First-principles data

A random mixed crystal of GaN0.927As0.073 [F-43m] was studied in DFT-HSE06, where its calculated energy band gap equals 1.72 eV. Within DFT-r2SCAN, the (101) surface of NbNiP2 [Pnma] (ending in NiP over Ni) is found to have an outward relaxation of surface Ni atoms relative to the slab center of -0.28 Å and an outward relaxation of surface P atoms relative to the slab center of 0.16 Å. A F-on-O substitution in orthorhombic scandium tungstate (8d: 0.17, 0.36, 0.2) was studied in DFT-HSE06, where its trap level Et − Ev (+/0) equals 4.22 eV, its trap depth Ec − Et (+/0) equals 1.53 eV, its trap level Et − Ev (0/−) equals 5.50 eV and its trap depth Ec − Et (0/−) equals 0.25 eV. A (011)-oriented surface of YbCuW2O8 [P2/c] (terminated by O (out of CuO), with half a layer of O, Cu (out of CuO) and W beneath) was studied in DFT-r2SCAN, where its workfunction equals 6.25 eV. Interstitial Co diffusion in YAG [Ia-3d] (garnet, q=0, unpaired electrons: 1) was studied in DFT-r2SCAN, where its 3D migration barrier equals 0.33 eV. A K vacancy in K4B10O15(OH)4 [C2/c] (Wyck. 8f, x/a = 0.22, y/b = 0.39, z/c = 0.35) was studied in r2SCAN with HSE06 band edges (remark: further charges may be stable), where its trap level Et − Ev (0/−) equals 2.32 eV and its trap depth Ec − Et (0/−) equals 4.69 eV. Within r2SCAN+rVV10, a (10-11)-oriented surface of Y4Se2S [R-3m] (terminated by half a layer of S, with Y beneath) is found to have a mean of the two principal surface stresses (tension positive) of 0.7 N/m. A C-on-As substitution in BaMgAsF [P4/nmm] was studied in DD-RSH-CAM, where its trap level Et − Ev (+/0) equals 0.53 eV, its trap depth Ec − Et (+/0) equals 2.10 eV, its trap level Et − Ev (0/−) equals 1.59 eV and its trap depth Ec − Et (0/−) equals 1.05 eV. A Li vacancy in lithium hexafluoroarsenate [R-3] was studied in r2SCAN with HSE06 band edges (remark: further charges may be stable), where its ZPL position for electron capture by a center of charge 0 equals 5.44 eV, its reorganization energy for electron capture by the q = 0 defect equals 2.43 eV, its ⟨ħω⟩ (e⁻ capture, initial q = 0) equals 50 meV, its lower bound on the Huang–Rhys factor S for electron capture in charge state 0 equals 48.5, its classical electron capture barrier for charge state 0 equals 0.94 eV and its luminescence peak if a centre of charge 0 captures an electron radiatively equals 3.02 eV. Zr on La's site in orthorhombic LaInO3 [Pnma] (in the growth that favours it most) was studied in r2SCAN with HSE06 band edges (remark: further charges may be stable), where its ΔEf(q = +1) with the Fermi energy at the VBM equals -1.40 eV and its ΔEf(q = -1) with the Fermi energy at the VBM equals 7.09 eV. Within DFT-r2SCAN, ordered Hf0.5Ti0.5N [R-3m] is found to have an electronic density of states N(EF) with SO coupling of 0.39 per eV per atom and a SOC-corrected cohesive energy of 6.95 eV per atom. Antisite Ga on the P sublattice in gallium phosphide was studied in DFT-HSE06, where its trap level Et − Ev (2+/+) equals 0.20 eV, its trap depth Ec − Et (2+/+) equals 2.07 eV, its trap level Et − Ev (+/0) equals 0.53 eV, its trap depth Ec − Et (+/0) equals 1.73 eV, its trap level Et − Ev (0/−) equals 0.94 eV and its trap depth Ec − Et (0/−) equals 1.32 eV.